Computed values

NaIO3 (R3c) / G0W0@r2SCAN (with r2SCAN's spin-orbit coupling added) / computed G0W0+SOC direct band gap 4.89 eV / computed G₀W₀+SOC gap difference Eg(direct) − Eg(fundamental) 0.00 eV
CsSiCl3 (R3m, No. 160) / GW (G0W0@r2SCAN) / computed band gap 4.4 eV
Ti2CTe2 (P-3m1, No. 164) / r2SCAN+rVV10 / formation energy from the elements -0.8 eV/atom
Tl3TaSe4 (I-43m, No. 217) / r2SCAN+rVV10 / density 7.55 g/cm3 / E_hull (compound itself excluded from the hull) -40 meV atom⁻¹ / cohesive energy 3.95 eV/atom
ScOI (P21/c, No. 14) / PBEsol, on the structure from r2SCAN+D4 / ε∞ (PBEsol) 5.03
Ag2GaTe2Br (I-4m2, No. 119) / HSE06 hybrid DFT / volume per atom 31 Å3/atom
CuGaAl (F-43m, No. 216) / r2SCAN meta-GGA / E_hull (compound itself excluded from the hull) -9 meV atom⁻¹ / N(EF) 0.25 per eV per atom
IrBe2B2 (P4/nmm, No. 129) / r2SCAN meta-GGA / formation energy from the elements 0.2 eV/atom